DFT results

Calculations on Ge3 Si2 Sn1(100) surface in I-4m2 (H-terminated 6.1 Å slab) with HSE06 hybrid DFT yield an electron affinity of 3.12 eV.

With DFT-LDA, we obtain for a film, in (001) orientation, of yttrium nitride (thickness: approx. 15 Å) an electron affinity of 3.48 eV.

With HSE06@PBE, we obtain for the (010) surface of Mg2CdO3 in Immm (6.7 Å film) an electron affinity of 2.86 eV.

With r2SCAN meta-GGA, we obtain for Al4 Ga1 Sb5(100) surface in Imm2 (t<sub>film</sub> = 4.4 Å) an electron affinity of 3.67 eV.

With HSE06 hybrid DFT, we obtain for zinc-blende indium antimonide(110) surface (t<sub>film</sub> = 9.2 Å) an electron affinity of 3.55 eV. In experiments on it, the electron affinity is 4.59 eV (single crystal, (110) face, photoelectric threshold minus gap).

With r2SCAN+D3(BJ), we obtain for a 2D sheet of Mo1 S4 W1 in Cm (1L) an electron affinity of 4.17 eV.

With HSE06@PBE, we obtain for Cd2 Mg1 S2 Se1(11-20) surface in P3m1 (t<sub>film</sub> = 4.2 Å) an electron affinity of 3.52 eV.

Calculations on Al1 As3 Ga2(11-20) surface in P3m1 (t<sub>film</sub> = 4.0 Å) with r2SCAN meta-GGA yield an electron affinity of 3.60 eV.